Compound & Symmetry & Case & Functional & Remark & Result \\
\hline
CsCl-type MnHg & Pm-3m & +3% biaxial strain in the (111) plane, other dimensions held & MACE-MPA-0 (machine-learned potential) & - & strain-induced change in total energy 17.64 meV per atom; half-trace of the in-plane stress tensor (compression negative) 4.741 GPa \\
indium selenide In$_6$Se$_7$ & P2$_1$/m, no. 11 & (100) plane strained biaxially by -0.75% & PBEsol & - & strain-induced change in total energy 0.656 meV per atom; half-trace of the in-plane stress tensor (compression negative) -0.533 GPa \\
hcp titanium & - & +3.6% [0001]/[1$\bar{1}$00] shear strain & MEAM (force field) & - & strain-induced change in total energy 3.030 meV per atom; shearing stress 1.570 GPa \\
vanadium niobium oxide VNbO$_4$ & Cmmm, no. 65 & uniaxial [010] strain of +3% & PET-OMat-S (machine-learned potential) & - & strain-induced change in total energy 7.328 meV per atom; uniaxial stress (tension positive) 6.409 GPa \\
HfSSe & - & sheet, -1% biaxial strain in its plane & r²SCAN & - & strain-induced change in total energy 2.709 meV per atom; average in-plane stress (tensile positive) -1.026 N/m \\
niobium nitride Nb$_5$N$_6$ & P6$_3$/mcm, no. 193 & uniaxial [11$\bar{2}$0] strain of +1.2% & PBEsol & - & strain-induced change in total energy 2.045 meV per atom; uniaxial stress (tension positive) 5.088 GPa \\
GeSiN$_2$O & Cm, no. 8 & uniaxial [001] strain of +2.4% & PBEsol & - & strain-induced change in total energy 5.918 meV per atom; uniaxial stress (tension positive) 6.383 GPa \\
Y3Sc2AlN6 & P3m1 & -3% biaxial strain in the (0001) plane, other dimensions held & PBE & doubtful & strain-induced change in total energy 33.84 meV per atom \\
CsH2SbO4 & P21 & -0.75% biaxial strain in the (001) plane & PBE & - & strain-induced change in total energy 0.345 meV per atom; half-trace of the in-plane stress tensor (compression negative) -0.248 GPa \\
ordered Ga$_{0.5}$Al$_{0.5}$N & P3m1, no. 156 & +1% biaxial (0001) strain at constant perpendicular cell length & revTPSS & doubtful: it includes the strain energy of another functional's geometry & strain-induced change in total energy 0.479 meV per atom \\
ordered Sc$_{0.5}$In$_{0.5}$N & P4/mmm, no. 123 & uniaxial [110] strain of -0.5% & PET-MAD-S 1.6 (machine-learned potential) & - & strain-induced change in total energy 0.271 meV per atom; uniaxial stress (tension positive) -1.419 GPa \\
LaAg$_2$In intermetallic & Fm$\bar{3}$m, no. 225 & (110) plane strained biaxially by +1.5% & PET-MAD-S 1.6 (machine-learned potential) & - & strain-induced change in total energy 1.714 meV per atom; half-trace of the in-plane stress tensor (compression negative) 0.785 GPa \\